DFT results

DFT (r2SCAN) gives BaZrSi3O9 (P-6c2) a calculated electronic band gap of 5.38 eV.
PBEsol barriers and modes in the five-frequency model gives Sb in Cu at 230 °C a base-10 logarithm of the solute diffusivity D in cm²/s of -19.24.
a learned potential, on slabs that it relaxed and DFT didn't gives tetragonal barium lanthanum palladium oxide (BaLa$_{2}$PdO$_{5}$) (P4/mbm) a mean surface energy γ of the equilibrium morphology (slabs relaxed by ML force field, not by DFT) of 1.46 J/m2, a fractional contribution of the dominant facet family to the Wulff surface area, using MLFF-relaxed rather than DFT-relaxed slabs of 52 %, an equilibrium morphology flatness from MLFF-optimised slabs without DFT re-optimisation of 1.13, a Wulff shape elongation (MLIP-relaxed slabs, no DFT relaxation) of 1 and an equilibrium morphology sphericity (slabs optimised by ML potential, not by DFT) of 0.95.
DFT (r2SCAN) predicts that Rb3IrF6 (P21/c) has a magnetic moment of 0.00 μB/atom.
DFT (PBE) gives the (010) facet of orthorhombic Sr-Al-Sn compound Sr$_{3}$Al$_{2}$Sn$_{2}$ (Immm) a surface formation energy of 0.35 J/m2.
DFT (r2SCAN) gives orthorhombic Zn$_{2}$BaSi$_{2}$O$_{7}$ (Cmcm) a calculated electronic band gap of 4.02 eV.
HSE06+D3 predicts that rhombohedral sodium palladium chloride (Na$_{2}$PdCl$_{6}$) (R$\bar{3}$) has a ΔE$_{f}$ of -1.21 eV/atom.
DFT (PBE) predicts that the (112) surface of SrAuSn3 (I4mm) has a surface formation energy of 0.35 J/m2.
PBEsol gives Si: silicon with 1 Au, 2 C and 2 H added, and 2 Si removed, structure 78f5d9 an energy referenced to the starting point of -0.54 eV.
DFT (r2SCAN) predicts that cubic magnesium nickel germanide (MgNi$_{2}$Ge) (Fm$\bar{3}$m) has a calculated electronic band gap of 0.00 eV.
RPBE gives the (0001) surface of Rh2PdPt (R3m) an E$_{ad}$ of O using RPBE of 1.57 eV, an OH adsorption energy (RPBE) of 0.97 eV and an O adsorption energy minus OH adsorption energy (RPBE) of 0.60 eV.
r2SCAN+U predicts that Bi3CoO9W (P21, No. 4) has a magnetic moment of 0.00 μB/atom.
DFT (PBE) predicts that tetragonal thorium osmium silicide (ThOsSi) (P4/nmm) has a magnetic moment of 0.00 μB/atom.
DFT (r2SCAN) gives the (331) surface of Sm2Ti2O7 (Fd-3m) a surface formation energy of 1.16 J/m2.
r2SCAN+rVV10 gives NaCl·H2O (Pmma) a crystallographic density D$_{x}$ of 1.85 g/cm^3, a decomposition energy ΔE$_{d}$ (compound minus competing phases) of 14 meV per atom and an energy of cohesion of 3.48 eV/atom.
DFT (r2SCAN) gives CsCl-type LiPd (Pm-3m) a magnetic moment of 0.00 μB/atom.